First-principles data

formula; space group; lab value; theory; remark; result
SnPbS3; R3m; -; LDA; -; "average DOS within approximately ±0.2 eV of the Fermi level 0.164 states/eV per atom; isotropic shear modulus μ (Hill approximation) 18.69 GPa; isotropic Young's modulus in the Voigt–Reuss–Hill (VRH) scheme 49.32 GPa; elastic tensor component C11 99.66 GPa; elastic tensor component C12 41.45 GPa; elastic tensor component C13 36.06 GPa"
MnP-type FeP; Pnma; ordered moment 0.41 μB (MnP type, for Fe, double-helix order); LDA; not the ground state; "average DOS within approximately ±0.2 eV of the Fermi level 0.495 states/eV per atom; degree of spin polarisation around EF -44.76 %; maximum local spin moment 0.406 Bohr magnetons"